DFT results

1. Ge2Se3S, sheet, on the lattice of Sn2Se3S: PW91 conduction band minimum below the vacuum level 6.2 eV
2. AsSbSeTe₂, two-dimensional structure, using the ScSbSeTe₂ cell parameters: HSEsol (remark: doubtful: the step to a band edge, which was taken from another method's bands, may not hold here) conduction band minimum below the vacuum level 5.1 eV
3. TlGaSSe, two-dimensional structure: HSE06@PBE (remark: doubtful) conduction band minimum below the vacuum level 3.9 eV
4. ordered AsSeBr₀.₂₅Cl₀.₂₅I₀.₅, two-dimensional structure, uniaxial strain of +0.75% parallel to the shortest primitive vector: TPSS (remark: doubtful: the k-points may have missed a band edge, or a crossing of bands) conduction band minimum below the vacuum level 4.0 eV
5. Ga2SeS, sheet: r2SCAN+D3(BJ) (remark: doubtful) conduction band minimum below the vacuum level 3.8 eV
6. NaSbSeTe, two-dimensional structure, uniaxial strain of -2.4% parallel to the shortest primitive vector: GGA-PBEsol conduction band minimum below the vacuum level 4.4 eV
7. ordered GeS₁.₅Se₀.₅, two-dimensional structure: GGA-PBEsol (remark: doubtful) conduction band minimum below the vacuum level 5.5 eV
8. WS₂, two-dimensional structure: GGA-PBEsol conduction band minimum below the vacuum level 3.8 eV
9. Sb₂SeTe₂, two-dimensional structure, biaxial strain ε_∥ = +1%: GGA-PBEsol (remark: doubtful) conduction band minimum below the vacuum level 4.8 eV
10. BiSb₃S₆, two-dimensional structure: optB88-vdW conduction band minimum below the vacuum level 5.6 eV
11. MnBi₂Te₄, two-dimensional structure: r²SCAN conduction band minimum below the vacuum level 4.0 eV
12. GeO₂, two-dimensional structure: HSE conduction band minimum below the vacuum level 5.0 eV
13. Ga4TeSeS2, sheet: r2SCAN+D3(BJ) (remark: doubtful) conduction band minimum below the vacuum level 3.9 eV
14. Bi₂ScSbTe₆, two-dimensional structure: GGA-PBE (remark: doubtful) conduction band minimum below the vacuum level 4.6 eV
15. AsI₃, two-dimensional structure, biaxial strain ε_∥ = +0.5%: WC conduction band minimum below the vacuum level 3.9 eV
16. PbBi2Se4, sheet: revPBE+D3 conduction band minimum below the vacuum level 4.9 eV